crystal  functional  remark  distance to the nearest Cu atom (at its lowest site) [Å]  height above the clean surface's outermost atom (at its lowest site) [Å]  Bader charge (at its lowest site) [e]  magnitude of its Hirshfeld spin moment (at its lowest site) [μB]
single Co adatom on the Cu(111) surface whose outermost layer is one-quarter Pt  r2SCAN+rVV10  the added element's arrangement is assumed  2.39  1.87  0.35  2.23